Computed values

r2SCAN predicts that Mg3N2 (R-3c) (no spin) has a density of 2.80 g cm⁻³ and a cohesive energy of the solid of 3.81 eV per atom. Experimentally, Mg3N2 (Ia-3) has a cohesive energy of 439.58 kcal/mol, or 3.8124 eV per atom (0 K). Experimentally, Mg3N2 (body-centred cubic, Ia-3) has a density of 2.71 g/cm³.
r2SCAN predicts that Ba2Ca3Si2N6 (#15) has a heat of formation of -1.3 eV per atom.
HSE06 predicts that Cs2Cu4TiMoTe4Se4 (#5) has a calculated lowest direct bandgap of 1.10 eV and a calculated electronic band gap E_g with SOC included of 1.10 eV.
r2SCAN gives Sb2SiO5 (#14) a heat of formation of -2.0 eV per atom.
r2SCAN predicts that Tl2WO4 (#5) has a high-frequency dielectric constant of 4.05, a minimum optical phonon frequency at q = 0 of 19 cm-1 and a maximum phonon frequency ω_max at Γ (with NAC) of 933 cm-1.
r2SCAN predicts that K2MgSiTe4 (#121) has a heat of formation of -0.9 eV per atom.
r2SCAN+rVV10 predicts that LiGdHg7Cd7Te8Se8 (#1) has a calculated E_gap of 0.3 eV.
derived from HSE06, and from the study of self-trapping (r2SCAN, with the carrier's self-interaction removed), with any spin-orbit correction gives Sc6WO12 (#148) a calculated electron polaron level relative to the valence band maximum, with any spin-orbit correction to E_g of 2.90 eV.
r2SCAN predicts that the (112) CoAlO3 surface (#33) (no spin) (remark: may be polar) has a surface energy of 2.3 J m-2.
r2SCAN predicts that LuO(OH) (Amm2) has a net spin moment of 0.0 μ_B/atom.
r2SCAN+rVV10 gives NaYTe2 (R-3m) a density of 4.90 g cm⁻³ and a cohesive energy of the solid of 4.20 eV per atom.
r2SCAN+rVV10 gives LiAgF4 (#36) a net spin moment of 0.0 μ_B/atom.